Relaxed structures from a DFT study of the etch step (*Ge)2(*SiCl)GeCl → (*Ge)2GeCl2 + *Si (Cl moving from its neighbour; once the site has reacted with 1 Cl2) on bare Si0.5Ge0.5(100), with buckled dimers (p(2×2))

They can include metastable forms, forms that only their symmetry keeps from distorting, and reference structures, such as a clean host or a free molecule. Many lattices were held, and may come from another functional. Learned potentials proposed many of the starting structures, and made any amorphous part.

A slab (2 Cl, 28 Ge, 16 H and 28 Si atoms), relaxed in r2SCAN+rVV10 with the first 32 atoms held:
74
Lattice="11.0667 0 0 0 11.0667 0 0 0 25" pbc="T T F"
H 3.598 0.842 6.015
H 9.121 0.841 6.005
H 4.704 1.916 6.021
H 10.257 1.954 6.036
H 0.807 3.582 6.037
H 6.372 3.599 6.016
H 1.93 4.685 6.029
H 7.483 4.721 6.046
H 9.133 6.326 6.044
H 3.584 6.371 6
H 4.724 7.489 6.036
H 10.237 7.505 6.044
H 0.831 9.102 6.049
H 6.342 9.119 6.042
H 1.928 10.234 6.016
H 7.467 10.225 6.018
Ge 2.767 0 6.959
Ge 8.3 0 6.959
Si 0 2.767 6.959
Ge 5.533 2.767 6.959
Ge 2.767 5.533 6.959
Si 8.3 5.533 6.959
Si 0 8.3 6.959
Si 5.533 8.3 6.959
Si 1.383 1.383 8.343
Ge 6.917 1.383 8.343
Si 4.15 4.15 8.343
Ge 9.683 4.15 8.343
Si 1.383 6.917 8.343
Si 6.917 6.917 8.343
Ge 4.15 9.683 8.343
Ge 9.683 9.683 8.343
Si 5.542 0 9.725
Si 2.717 2.823 9.675
Si 0.042 5.516 9.699
Ge 5.535 5.528 9.726
Ge 2.767 8.261 9.746
Si 8.244 8.31 9.686
Ge 0.015 0.028 9.775
Ge 8.355 2.716 9.788
Ge 4.084 1.391 11.01
Si 6.96 4.157 11.042
Ge 9.666 6.918 10.985
Si 1.349 4.136 11.126
Si 1.426 9.68 11.075
Si 9.733 1.381 11.249
Ge 4.17 6.905 11.241
Ge 6.893 9.679 11.166
Ge 5.563 2.799 12.393
Si 8.267 5.547 12.358
Ge 11.031 8.337 12.4
Si 2.753 11.06 12.412
Si 0.082 2.729 12.579
Ge 2.678 5.512 12.619
Si 5.519 8.337 12.645
Ge 8.38 11.001 12.644
Ge 9.702 4.23 13.837
Si 7.038 6.958 13.848
Si 1.467 1.281 13.883
Si 4.002 9.682 13.912
Ge 6.874 1.36 13.962
Ge 4.015 3.987 14.005
Ge 1.421 7.099 14.031
Si 9.737 9.538 13.989
Si 6.029 5.025 14.629
Si 4.723 0.661 14.673
Si 10.36 6.355 14.692
Ge 7.758 3.357 15.06
Si 0.498 10.556 15.077
Ge 3.068 2.234 15.536
Ge 8.655 7.895 15.499
Ge 2.34 8.862 15.56
Cl 10.926 0.217 16.929
Cl 8.087 3.159 17.201

A slab (2 Cl, 28 Ge, 16 H and 28 Si atoms), relaxed in r2SCAN+rVV10 with the first 32 atoms held:
74
Lattice="11.0667 0 0 0 11.0667 0 0 0 25" pbc="T T F"
H 3.598 0.842 6.015
H 9.121 0.841 6.006
H 4.704 1.916 6.021
H 10.257 1.954 6.036
H 0.807 3.582 6.037
H 6.372 3.599 6.017
H 1.93 4.685 6.029
H 7.483 4.721 6.046
H 9.133 6.326 6.044
H 3.584 6.371 6
H 4.724 7.488 6.036
H 10.237 7.505 6.044
H 0.831 9.102 6.049
H 6.342 9.119 6.042
H 1.928 10.234 6.017
H 7.467 10.225 6.018
Ge 2.767 0 6.959
Ge 8.3 0 6.959
Si 0 2.767 6.959
Ge 5.533 2.767 6.959
Ge 2.767 5.533 6.959
Si 8.3 5.533 6.959
Si 0 8.3 6.959
Si 5.533 8.3 6.959
Si 1.383 1.383 8.343
Ge 6.917 1.383 8.343
Si 4.15 4.15 8.343
Ge 9.683 4.15 8.343
Si 1.383 6.917 8.343
Si 6.917 6.917 8.343
Ge 4.15 9.683 8.343
Ge 9.683 9.683 8.343
Si 5.543 0.002 9.73
Si 2.72 2.823 9.672
Si 0.043 5.522 9.702
Ge 5.539 5.527 9.724
Si 8.238 8.319 9.683
Ge 0.011 0.027 9.771
Ge 8.349 2.716 9.791
Ge 2.767 8.256 9.75
Ge 4.107 1.421 11.016
Ge 9.662 6.936 10.979
Si 1.348 4.128 11.12
Si 6.963 4.164 11.05
Si 1.439 9.702 11.071
Si 9.724 1.367 11.245
Ge 4.173 6.895 11.245
Ge 6.881 9.665 11.176
Si 8.276 5.567 12.349
Ge 5.601 2.796 12.426
Ge 0.004 8.329 12.409
Si 2.792 11.054 12.394
Si 0.073 2.719 12.562
Ge 2.707 5.463 12.621
Si 5.505 8.323 12.662
Ge 8.355 11.007 12.651
Ge 9.686 4.209 13.816
Si 7.004 6.904 13.849
Si 1.487 1.298 13.874
Si 4.027 9.738 13.885
Ge 6.812 1.323 13.966
Ge 3.983 3.908 14.044
Ge 1.421 7.034 14.022
Si 9.644 9.489 14.018
Si 6.013 4.942 14.616
Si 0.656 10.32 14.622
Si 10.358 6.302 14.712
Ge 7.764 3.298 15.047
Si 4.913 0.445 15.14
Ge 8.618 7.819 15.536
Ge 2.386 8.814 15.499
Ge 3.097 2.142 15.591
Cl 5.587 10.806 16.981
Cl 8.204 3.155 17.178
